Computed values

LAK on r2SCAN geometries predicts that a Ga atom (bonded to 4 O at 1.80 to 1.88 Å) in amorphous InGaZnO<sub>4</sub> quenched at 270 K/ps (quenched sample no. 5, free of defects) (remark: such values missed their lab check; a learned potential made the glass) has a NQCC C_Q for Ga-71 of 13.9 MHz.